Calculated properties

When the band of the Si-H stretch of SiH bonded to Ge and two Si (one mode per cell) at the reacting site before the step H* + H* → H2(g) (at the two atoms of one dimer (Si-H and Si-H)) on otherwise clean Si0.75Ge0.25(001)-2×1 (2.4 nm² cell) is calculated with rev-vdW-DF2, the harmonic normal-mode frequency is 2079 cm^-1.

When an O atom (bonded to 2 In and 1 Ga; 2.90 Å from the defect) at interstitial H (charge -1; as a hydroxyl; nearest metals Ga at 2.5 Å, Ga at 2.5 Å, In at 2.6 Å, In at 2.7 Å and In at 2.8 Å) in amorphous In-Ga-Zn-O (In:Ga:Zn = 4:1:1) is calculated with LAK on r²SCAN geometries (remark: such values missed their lab check; a learned potential made the glass; the structure isn't a minimum in HSE06; metals trap two of the electrons, and in HSE06 such forms are almost never as stable as charge +1), the nuclear quadrupole coupling constant C_Q of ¹⁷O is 4.22 MHz.

We ran LAK on r²SCAN geometries on a Zn atom (neighbours O at 1.89, 1.92, 2.04 and 2.06 Å; nearest metal Zn at 2.51 Å; 1.93 Å from the defect) at an O vacancy (charge +2; the missing O was bonded to 1 Ga and 2 Zn; nearest metals Zn at 1.9 Å, Ga at 2.2 Å, Zn at 2.6 Å, Ga at 3.2 Å and Ga at 3.9 Å) in amorphous gallium-zinc oxide (1:2 Ga:Zn) (remark: such values missed their lab check; a learned potential made the glass; includes a lasting rearrangement of the glass) and found that its ⁶⁷Zn quadrupole coupling C_Q (eQV_zz/h) is -25.7 MHz and its η (EFG) is 0.53.

When the first transition state in the aqueous cleavage of the Sn-O bond of Sn(OH)3-OGa(OH)2(H2O) (a cluster model of an oxide of In, Ga, Zn or Sn, such as IGZO or ITO) by HF (3 further explicit waters, etchant at 1 mol/L, a path on which the metal first binds the new group; at this point: Sn-F forms and H transfer) is calculated with ωB97M-V/SMD//B3LYP-D4, the Wiberg bond order between the central Sn and the leaving O is 0.37, the q_IAO(central Sn) is 1.98 e, the IAO charge on the leaving O is -0.83 e and the Wiberg index of the developing Sn···F bond is 0.04.

When the reaction SiCl2OCH3* → SiClOCH3* + Cl* on Si-terminated ZrSi2(021) (axes c < a < b) is calculated with harmonic transition-state theory on optB88-vdW//rev-vdW-DF2 (remark: the same calculation in rev-vdW-DF2 missed its lab check on barriers), the log10 k_fwd (s⁻¹) at 200 °C is 3.4, the log10 k_fwd (s⁻¹) at 300 °C is 5.0, the log10 k_fwd (s⁻¹) at 400 °C is 6.2 and the log10 of the reverse rate constant in s⁻¹ at 300 °C, per site at unit coverages is 2.4.

When a Sb(Si) center in sinoite (Si₂N₂O) (net spin 1 μB at charge -2 and 0 μB at charge -3, in a metastable form at charge -3) is calculated with DD-r²SCAN + one-dimensional multiphonon theory with HSE06 coupling (remark: one charge is never the lowest (negative U); the same atoms are lower as another defect; the repulsion is overstated; depends on where the coupling is taken; such values missed their lab check badly, and real capture can be far faster), the electron-capture cross section of the -2 charge state at 300 K, direct multiphonon process is 7.5e-21 cm².

When a Si dangling bond (backed by three O) with B in place of the Si near the interface of nitrided SiO2 on Si(001) (5.9 Å into the amorphous SiO2 from interface 1) is calculated with HSE06 (remark: one site in one model), the net spin moment, q = 0 is 0.00 Bohr magnetons, the nearest-neighbor distance of the B atom, to O, charge state 0 is 1.370 angstrom and the IAO partial charge on B (charge state 0) is 0.73 e.

When Ca on Hf's site next to Ta on Hf's site in monoclinic HfO2 (P21/c) (charge -1, atom: Ta with 7 O at 1.90 to 2.24 Å, part of the defect) is calculated with r²SCAN ΔSCF (remark: such values missed their lab check, which had only other elements; the frozen core may make Ta's shifts 10 to 20% too large), the Ta 4f core-level shift with respect to Ta_Hf in the +1 charge state is -0.60 eV, the initial-state Ta 4f binding-energy shift with respect to the Ta_Hf defect with charge +1 is -0.62 eV and the final-state component of the Ta 4f CLS (vs. Ta_Hf with q = +1) is 0.02 eV.

We ran PBE0-D3(BJ) on r²SCAN+rVV10 geometries on one triplet O2 molecule in amorphous Nb2O5 (at one cell's lowest site, centred 2.83 Å from the nearest atom of the undisturbed glass, closest contact O to Nb 2.82 Å) (remark: not checked against measurements; a learned potential made the glass; the search can miss sites where the gas takes an electron or reacts) and found that its E(host + dissolved gas) − E(host) − E(free gas) is -0.25 eV.

We ran PBEsol on HSE06 geometries on the Hf(Al)–Hf(Al) center in corundum (Al₂O₃) (charge +1, spin 1/2, about D3 symmetry, nucleus: Hf with 6 O at 2.01 to 2.15 Å, part of the defect and with the most spin, mean of 2 alike) and found that its spin density integrated over the atom's Voronoi cell is 0.323 electrons.

We ran BEEF-vdW on rev-vdW-DF2 geometries on an ordered monolayer of the thiol C12H26S (R-SH → RS* + ½ H2, R = dodecyl) on unmodified TiC (100) surface (4.29 molecules per nm², 2 per cell) (remark: this kind of calculation missed its lab check; such changes were mostly too negative) and found that its work function difference (coated minus uncoated) is -0.69 eV.

We ran binary-encounter-Bethe (BEB) theory on G0W0 levels//ωB97X-D3(BJ) on gaseous ReO(OMe) (name: methoxooxorhenium) (remark: not checked against measurements) and found that its ionization rate constant Kiz for Maxwellian electrons at Te = 2 eV is 5.9e-16 m³/s, its ionization rate constant Kiz for Maxwellian electrons at Te = 3 eV is 3.6e-15 m³/s, its ionization rate constant Kiz for Maxwellian electrons at Te = 5 eV is 1.9e-14 m³/s and its ionization rate constant Kiz for Maxwellian electrons at Te = 10 eV is 8.9e-14 m³/s.